Computed values

We ran r²SCAN on r²SCAN+rVV10 geometries on a surface As atom (bonded to H, 2 Ga and In; 0.6 Å below the adsorbate-free surface's top heavy atom) beside reacted HCl (split into Cl (on In) and H (on As)) on bare (110) face of In0.5Ga0.5As (surface coverage 0.69 nm⁻²) (remark: the alloy is an ordered stand-in; other products may be lower) and found that its initial-state Bader charge of As (no core hole) is -0.32 e and its Bader charge of As with the core hole (hole charge included) is -0.42 e.

We ran r²SCAN on the Mg-B pair (Mg_Ga–B_Ga) in zinc-blende gallium arsenide (charge state -1) and found that its q_Bader(As) for one atom 1.3 Å from the defect center is -0.80 e, its mean QTAIM charge q(As) of 2 atoms 2.9 Å from the centre of the defect is -0.54 e, its mean QTAIM charge q(As) of 2 atoms 3.3 Å from the centre of the defect is -0.93 e, its q_Bader(Ga) for one atom 3.3 Å from the defect center is 0.65 e, its q_Bader(Ga) for one atom 3.4 Å from the defect center is 0.66 e and its q_Bader(As) for one atom 4.0 Å from the defect center is -0.54 e.

When an As atom (bonded to 3 H, and to Si of the surface) of intact adsorbed AsH3 on adsorbate-free (100) surface of Si0.5Ge0.5 with p(2×2)-ordered tilted dimers (surface coverage 0.82 nm⁻²) is calculated with r²SCAN on r²SCAN+rVV10 geometries (remark: one random arrangement of the alloy; at best metastable, as a reacted form is lower), the initial-state Bader charge of As (no core hole) is 0.56 e, the Bader charge of As with the core hole (hole charge included) is 0.30 e and the number of electrons gained by the adsorbate on core-hole formation from Bader analysis, which overestimates the charge transfer is 0.49.